Formula; Symmetry; System; Method; Remark; 200 K lattice thermal conductivity [W/mK]; 400 K lattice thermal conductivity [W/mK]; 600 K lattice thermal conductivity [W/mK]
MgO; -; point defect Pd_Mg, neutral, 2 unpaired electrons, 1e20 defects/cm³; r2SCAN + T-matrix and Boltzmann transport; "this method missed its lab check; leaves out scattering by the defect's spin or reorientation"; 58.7; 31.3; 20.6
zinc-blende Ge0.5Si0.5; F-43m, cubic; point defect Cr_i, ordered model, charge +1, 5 unpaired electrons, no free-carrier scattering, 1e20 defects/cm³; PBEsol (partly with r2SCAN force constants) + T-matrix and Boltzmann transport; "the same calculation in r2SCAN missed its lab check on dopants that give free carriers; leaves out scattering by the defect's spin or reorientation; the real, disordered material conducts heat much less well"; 78.0; 43.0; 30.7
monoclinic Ga2O3; -; point defect C_i, charge +4, no free-carrier scattering, 1e20 defects/cm³, averaged over directions; r2SCAN + T-matrix and Boltzmann transport; "this method missed its lab check on dopants that give free carriers; the defect's scattering is probably a little low"; 12.3; 7.85; 5.91
monoclinic HfO2; -; point defect Mg_i, charge +2, no free-carrier scattering, 1e20 defects/cm³, averaged over directions; r2SCAN + T-matrix and Boltzmann transport; "this method missed its lab check on dopants that give free carriers; the defect's scattering is probably a little low; the host's anharmonic force constants fit less well than usual"; 15.7; 8.22; 5.77
3C-SiC; -; point defect Au_C, charge +2, 1 unpaired electron, no free-carrier scattering, 1e20 defects/cm³; r2SCAN + T-matrix and Boltzmann transport; "this method missed its lab check on dopants that give free carriers; the defect's scattering is probably a little low; leaves out scattering by the defect's spin or reorientation; may not be converged in the phonon mesh; rough, as its electronic state depends on the k-points; its structure depends on the supercell's size"; 149; 117; 92.7
GaAs; -; point defect Cr_Ga, neutral, 3 unpaired electrons, 1e20 defects/cm³; PBEsol (partly with r2SCAN force constants) + T-matrix and Boltzmann transport; "the same calculation in r2SCAN missed its lab check; leaves out scattering by the defect's spin or reorientation; rough, as its electronic state depends on the k-points"; 19.6; 11.9; 8.55
zinc-blende ZnSe; F-43m; Ga on Zn's site, charge +1, no free-carrier scattering, 1e20 defects/cm³; HSE06 (partly with r2SCAN force constants) + T-matrix and Boltzmann transport; "the same calculation in r2SCAN missed its lab check on dopants that give free carriers; the defect's scattering is probably a little low"; 25.4; 11.9; 7.32
alpha-Al2O3; R-3c, rhombohedral; point defect Ni_i, neutral, 1e20 defects/cm³, averaged over directions; HSE06 (partly with r2SCAN force constants) + T-matrix and Boltzmann transport; the same calculation in r2SCAN missed its lab check; 35.7; 18.9; 13.4